crystal & symmetry & case & theory & remark & result \\
\hline
ZnO (zinc monoxide) & - & V(O)-S(O) complex, charge +1, spin 1/2, about Cs symmetry, nucleus: O with 4 Zn at 1.93 to 2.00 Å, 3.71 Å from the atom with the most spin, mean of 2 alike & r2SCAN on HSE06 geometries & this charge is never the stable one; in a test radical the isotropic part was over 25% off the all-electron value & isotropic ¹⁷O hyperfine coupling a -12.0 MHz; axial ¹⁷O hyperfine coupling b (A∥ = a + 2b) -3.64 MHz \\
amorphous Ga-Zn-O with Ga:Zn = 2:1 & - & Ga atom (bonded to 4 O at 1.80 to 1.90 Å) (the higher in coupling of 2 such), quenched sample no. 5, free of defects & LAK on r2SCAN geometries & such values missed their lab check; a learned potential made the glass; the sign means little, as η is near 1 & quadrupole coupling C_Q of ⁷¹Ga 22.5 MHz \\
OH-terminated α-cristobalite SiO₂(101) with 4.9 OH nm⁻² as single silanols & - & reaction O-Nb(OEt)4* + H2O → O-Nb(OH)(OEt)3* + EtOH (co-reactant's ligand exchange; following O-H* + Nb(OEt)5 → O-Nb(OEt)4* + EtOH; the grafted Nb is bonded to one O and one OH of the surface), simulation box cross-sectional area: 1.63 nm2 & r2SCAN+rVV10 & - & Nb-O distance at the transition state (a bond that the reaction forms) 2.29 Å; H-O distance at the transition state (a bond that the reaction forms, shorter of two) 1.19 Å; H-O distance at the transition state (a bond that the reaction forms, longer of two) 1.44 Å; O-H distance at the transition state (a bond that the reaction breaks, shorter of two) 1.05 Å; O-H distance at the transition state (a bond that the reaction breaks, longer of two) 1.22 Å; Nb-O distance at the transition state (a bond that the reaction breaks) 2.19 Å \\
Ta(OH)I₄ + H₂O → Ta(OH)₂I₃ + HI (gas-phase protonolysis) & - & - & PW6B95-D3(BJ)//ωB97X-D3(BJ) & the same calculation in ωB97M-V missed its lab check on activation energies & activation enthalpy at 298 K (from separated reactants, singlet path) 6.0 kJ/mol \\
hydroxylated monoclinic HfO2(-111), with 2.3 terminal OH and 2.3 bridging OH per nm² & - & F atom (bonded to C, and to Hf of the surface) of intact adsorbed CH2F2, coverage 0.76 per nm² & r2SCAN+rVV10 & - & bond length F-C 1.40 Å; bond length F-Hf (to the surface) 2.37 Å; height above the adsorbate-free surface's top heavy atom 0.5 Å \\
CH₂CHCC* on TiSi₂(131) (C54 phase, Si/Ti termination, cell with a < b < c) & - & - & r2SCAN+rVV10//rev-vdW-DF2 & the same calculation in rev-vdW-DF2 missed its lab check & formation energy (against CH4(g) and H2(g)) 4.49 eV \\
Sn on Ni's site in amorphous Ni60Nb40 & - & mean over sites & PBEsol on r2SCAN geometries & the same calculation in r2SCAN missed its lab check; a learned potential made the glass; only 1 site gave a value; sites were chosen for an easy hop of the host's atom & activation energy of the vacancy hop relative to Ni's own (barrier difference less binding) -0.37 eV \\
zinc-blende AlAs & F-43m & C on As's site next to O on As's site, charge 0, Cs symmetry, local vibrational mode: the 4th highest of 12 found about its light atoms & r2SCAN meta-GGA & further local modes may be missing & isotope shift of the harmonic wavenumber (¹⁸O in place of ¹⁶O at the defect's O) -19.2 cm-1 \\
a 3-atom Zn cluster on Ru(0001), with a full layer of H in fcc hollows & - & lowest form found, unreacted with the surface & DFT (PBEsol) & the same calculation in r2SCAN+rVV10 missed its lab check & binding energy per atom against isolated adatoms (positive if bound) 0.45 eV; energy per atom relative to the bulk metal 0.44 eV; binding energy per atom against free atoms (positive if bound) 1.14 eV \\
otherwise H-covered Ge(001)-2×1 & - & reaction C2H5* → H* + C2H4(g) (β-hydride elimination; the group's β H atom goes to the Ge atom that bore the alkyl) at the two atoms of one dimer (Ge-C2H5 and Ge-H), 2.56 nm² cell & RPBE//r2SCAN+rVV10 & not checked against measurements; a lower path may exist; other bonds change too & activation barrier 3.16 eV; reverse barrier (from the adsorbed products) 1.05 eV \\
cubic yttrium sesquioxide & Ia-3 & Hf(Y)-Hf(Y) complex, charge -1, spin 1/2, on the Y site with 6 O at a mean 2.28 Å and the Y site with 6 O at a mean 2.28 Å, about C1 symmetry, nucleus: Hf with 5 O at 2.07 to 2.26 Å, part of the defect, 3.88 Å from the atom with the most spin & r2SCAN on HSE06 geometries & hardly checked against measurements for such a metal; the isotropic part lacks core polarization & isotropic ¹⁷⁷Hf hyperfine coupling a 0.17 MHz; axial ¹⁷⁷Hf hyperfine coupling b (A∥ = a + 2b) 0.38 MHz \\
HfO₂:Mg (Pca2₁, 3.12% cation-site substitution, 1.56% of O sites vacant for charge balance) & - & (001)-oriented film at +2% biaxial strain, single Hf₃₁MgO₆₃ special quasirandom structure, lowest unconstrained polarization-switching path found for 32 formula units & r2SCAN+rVV10 & - & volume per cation site (at the transition state) 34.17 Å³; calculated band gap (at the transition state) 4.33 eV \\